Simulation summary

A neutral Te vacancy (site 8 of 8) in WTiMo2Te8 (space group P3m1) (36-atom cell) was studied in vdW-DF-C09, where its N(E) within ~0.4 eV of EF equals 0.388 states/eV per atom.
Within PBE+D3(BJ), Cd3SSe2 (space group P-3m1, trigonal) (remark: doubtful) is found to have a N(E) within ~0.4 eV of EF of 0.135 states/eV per atom.
Within GGA-PBEsol, a neutral Na vacancy (V_Na) (site 3 of 3) in Na14Mn2O9 (space group P-3, trigonal) (25-atom cell, from the pure elements) is found to have a formation energy of 0.54 eV.
Experimentally, bulk SiO2 (quartz, P3121) has a band gap of 9.0 eV (approximate). Within LDA, the (0001) surface of alpha-quartz SiO2 (space group P3221) (12.7 Å film) is found to have a calculated band-gap energy of 3.95 eV.